ThCr2Si2-type YIr2Si2, single-crystalline, (100) top surface, I ∥ [010], specularity parameter p = 0 at all surfaces
functional: r2SCAN + a Boltzmann size-effect model
remark: not checked against measurements; its bulk resistivity comes from a calculation that missed its lab check
thin-film resistivity at 295 K (5 nm thick): 48.5 μΩ cm
thin-film resistivity at 295 K (10 nm thick): 37.1 μΩ cm
thin-film resistivity at 295 K (20 nm thick): 30.8 μΩ cm

3C-SiC (F-43m), Cr on C's site
functional: hybrid DFT (HSE06)
remark: this method missed its lab check on levels
zero phonon line (electron capture at charge +2): 1.60 eV
relaxation energy (electron capture at charge +2): 0.33 eV
mean phonon energy (electron capture at charge +2): 76 meV
lower bound on the Huang Rhys factor (electron capture at charge +2): 4.4
classical barrier to nonradiative capture (electron capture at charge +2): 1.20 eV
emission peak if radiative (electron capture at charge +2): 1.27 eV

Si(110) with adsorbed H covering the rest of the surface, band of the Si-H stretch of SiH bonded to two Cl and Ge (one mode per cell) at the reacting site after the step SiH2Cl2(g) → SiHCl2* + H* (at two bonded surface atoms (bare Ge and bare Ge)), 1.3 nm² surface cell
functional: r2SCAN+rVV10
remark: the product may have lower forms
mean length of the stretching bonds: 1.474 Å
Cartesian force constant between the bond's two atoms (along the bond): 17.7 eV/Å²

dissociation of gaseous MnH(CO)2 into MnH(CO) and CO
functional: ωB97M-V//ωB97X-D3(BJ)
remark: not checked against measurements; a ground state's spin is unsure
bond dissociation energy at 0 K: 0.61 eV